DFT results

wurtzite-stannite Cu2MgSe4Si | revTPSS | directionally averaged hole effective mass (harmonic mean): 0.464 mₑ
InN4Sc2Y (P4mm) | revPBE | directionally averaged hole effective mass (harmonic mean): 0.395 mₑ
pyrite-type AlHO2, uniaxial [001] strain of +2.4%, laterally clamped | SCAN | directionally averaged hole effective mass (harmonic mean): 1.117 mₑ | E_strained − E_unstrained: 4.832 meV atom⁻¹ | uniaxial stress (+ tensile, − compressive): 10.49 GPa
Cr2MoSi6 (C222) | PBE (remark: doubtful: the gap is so narrow that the bands may be inverted) | directionally averaged hole effective mass (harmonic mean): 0.750 mₑ
Mg3ZnO4 (P3m1), +3% biaxial strain in the (11-20) plane, other dimensions held | PBEsol | directionally averaged hole effective mass (harmonic mean): 0.994 mₑ | E_strained − E_unstrained: 16.52 meV atom⁻¹ | average in-plane stress (tensile positive): 7.283 GPa
AsBa4Bi2PZn2 (Cm), under biaxial strain of -1.5% in the (001) plane | PBE (remark: doubtful) | directionally averaged hole effective mass (harmonic mean): 0.264 mₑ
Al2Ga3InN6 (Cm), under biaxial strain of +1.5% in the (010) plane | PBEsol (remark: doubtful) | directionally averaged hole effective mass (harmonic mean): 0.589 mₑ
PtSe6TiZr (R3), in the unit cell of ZrSnPtSe6 | PBE | directionally averaged hole effective mass (harmonic mean): 0.544 mₑ
Sr2YInSe5 (Cmc21) | r2SCAN | directionally averaged hole effective mass (harmonic mean): 0.611 mₑ
Cs2I6PbSn (P4/m) | PBE | directionally averaged hole effective mass (harmonic mean): 0.161 mₑ
AsClCuGa (I2_12_12_1) | PBE+D3(BJ) (remark: doubtful: the gap is so narrow that the bands may be inverted) | directionally averaged hole effective mass (harmonic mean): 0.956 mₑ
BiTaO4 (Cmc21), -0.75% uniaxial strain along [100] | PBE | directionally averaged hole effective mass (harmonic mean): 1.472 mₑ | E_strained − E_unstrained: 0.810 meV atom⁻¹ | uniaxial stress (+ tensile, − compressive): -2.314 GPa
ScGe2SbTe5 (P3m1), +1% biaxial strain in the (10-10) plane, other dimensions held | LDA | directionally averaged hole effective mass (harmonic mean): 0.151 mₑ
In4SSe3 (R3m), under 4 GPa pressure | PBE+D3(BJ) | directionally averaged hole effective mass (harmonic mean): 0.200 mₑ
Al2GaInO6 (R3) | PBEsol (remark: doubtful) | directionally averaged hole effective mass (harmonic mean): 1.852 mₑ
HfN4Si2 (Imma) | PBEsol (remark: doubtful) | directionally averaged hole effective mass (harmonic mean): 0.672 mₑ